Within MACE-MPA-0 (machine-learned potential), nickel incorporated on the platinum sublattice in L12 TiPt3 (space group Pm-3m) (1/24 substitution) is found to have an energy of substitution of 0.40 eV.

Within DFT (LDA), the (11-20) facet of rhombohedral AgAuSSe (space group R3m) (8.0 Å thick) is found to have an average DOS within approximately ±0.2 eV of the Fermi level of 0.514 states/eV per atom.